Simulation summary

Q: What does HISS+SOC give for HfNi4Hg in F-43m?
A: The atomic volume is 13.0 Å3/atom.